Computed values

formula & space group & method & theoretical smallest direct gap [eV] \\
\hline
ordered Sc₀.₆Al₀.₄N & C2/m, No. 12 & GGA-PBEsol & 1.419 \\
K₄HgAs₂ & R-3m, No. 166 & revPBE & 0.894 \\
LuYSi₂O₇ & C2/c, No. 15 & GGA-PBEsol & 4.704 \\
Pb₂ZrSnO₆ & I4/m, No. 87 & HSE06@PBE & 3.496 \\